Task: estimate the TPSS result for InCu2Ag (#6) (remark: doubtful: it includes the strain energy of another functional's geometry).
Answer: formation energy 0.0 eV/atom

Task: estimate the PET-OMat-S (machine-learned potential) result for Zn2NdSi2 (#139).
Answer: formation energy -0.4 eV/atom

Q: What does LAK give for CrLu2CaO6 (#148) (remark: doubtful: it includes the strain energy of another functional's geometry)?
A: The formation energy is -3.1 eV/atom.

Q: What does vdW-DF-cx give for LiLaI4 (Pmc21) (remark: doubtful: it includes the strain energy of another functional's geometry)?
A: The formation energy is -1.8 eV/atom.